- trigonal As6Ga5In in #156, -2% uniaxial strain parallel to [0001]: GFN1-xTB (tight binding) (remark: without LO-TO splitting) highest-frequency Γ mode without LO–TO splitting 265 cm⁻¹